We ran BEEF-vdW on the hafnium vanadium carbide HfV2C3 (P-3m1) and found that its volume is 10.2 Å3/atom.

When CaAcGaO4 (I4mm) is calculated with r2SCAN+D3(BJ), the volume is 13.2 Å3/atom.

We ran GGA-PBEsol on ilmenite-type CdSnO3 (+1.2% biaxial strain parallel to (10-10)) and found that its volume is 13.1 Å3/atom.

When Cl1 H1 S1 Zr1 (R3m) (under uniaxial strain of -2.4% in the [1-100] direction) is calculated with LDA, the volume is 15.6 Å3/atom.

We ran rigid-ion Morse (force field) on Sr3Sc4O9 (R-3) and found that its volume is 14.0 Å3/atom.

When the barium tin sulfide Ba3SnS4 (Pmm2) (pressure: 8 GPa) is calculated with r2SCAN+SOC, the volume is 26.2 Å3/atom.

We ran GGA-PBEsol on GaAl3P2As2 (Amm2) (at 4 GPa) and found that its volume is 20.6 Å3/atom.

When the strontium silver magnesium phosphide Sr3Ag2Mg2P4 (P-3m1) is calculated with SCAN0, the volume is 23.1 Å3/atom.

When Br2 Cl1 La1 (Cmcm) is calculated with LDA, the volume is 27.8 Å3/atom.

We ran MACE-MPA-0 (machine-learned potential) on C1 Mg1 N2 (R-3m) and found that its volume is 11.5 Å3/atom.

When Ta8AlGaGe2 (P422) is calculated with GGA-PBEsol, the volume is 16.5 Å3/atom.

We ran GGA-PBEsol on HfHgCu4 (F-43m) and found that its volume is 13.9 Å3/atom.